Calculated properties

compound & space group & theory & bulk modulus B0 [GPa] \\
\hline
LuZnGaO4 & P2/m & r2SCAN & 175 \\
trigonal Ga4Cr2O9 & P-3c1, no. 165 & r2SCAN+U & 235 \\
hexagonal NbB2 & - & r2SCAN & 297 \\
monoclinic Ag2HgSiTe3Se & Cm, no. 8 & r2SCAN+rVV10 & 38 \\
orthorhombic ThCu6Al6 & Immm, no. 71 & r2SCAN & 126 \\
stillwellite-type NdSiBO5 & P31, no. 144 & r2SCAN & 163 \\
hexagonal Sc2Co2Ni15 & P63/mmc, no. 194 & r2SCAN & 187 \\
monoclinic WAl4 & Cm, no. 8 & r2SCAN & 126 \\
orthorhombic Ba2Si & Pnma, no. 62 & r2SCAN & 24 \\
orthorhombic CuCdAlTe3 & C2221, no. 20 & r2SCAN & 50 \\
TiNiGa & P-62m & PBEsol & 161 \\
triclinic NaPdF3 & P-1, no. 2 & r2SCAN & 51 \\
Gd6WO12 & R-3 & r2SCAN & 150 \\
PdPt4 & Immm & PBEsol & 274 \\
cubic Ga4GeS4 & Pa-3, no. 205 & r2SCAN & 44 \\
trigonal Ca3Nb6O11 & P-3m1, no. 164 & r2SCAN+rVV10 & 177 \\
rhombohedral Nb3C2 & R-3m, no. 166 & r2SCAN & 250 \\
Sn3Te2Se & Pnma & r2SCAN+rVV10 & 26 \\
tetragonal Li4IrO5 & I4/m, no. 87 & r2SCAN & 83 \\
tetragonal ZrCuSn2 & P4/nmm, no. 129 & r2SCAN & 101 \\
pyrite-type PtP2 & - & r2SCAN & 192 \\
tetragonal Li2Ba2In & P4/mbm, no. 127 & r2SCAN & 16 \\
cubic Fe4Co8Ga3Ge & Pm-3m, no. 221 & r2SCAN & 208 \\
rhombohedral IrCu & R-3m, no. 166 & r2SCAN & 254 \\
monoclinic SrYScTe4 & P2/m, no. 10 & r2SCAN & 34 \\
tetragonal Y5Sb4S & I4/m, no. 87 & r2SCAN & 68 \\
orthorhombic Mg2GaPN4 & Pmn21, no. 31 & r2SCAN+rVV10 & 173 \\
orthorhombic KNiAlF6 & Imma, no. 74 & r2SCAN+U & 59 \\
tetragonal Bi2NiO6 & P42/mnm, no. 136 & r2SCAN+U & 154 \\
orthorhombic Na2UTeO7 & Imma, no. 74 & r2SCAN & 84 \\
tetragonal Ta2W & I4/mmm, no. 139 & r2SCAN & 234 \\
MgNiF6 & Fm-3m & r2SCAN & 85 \\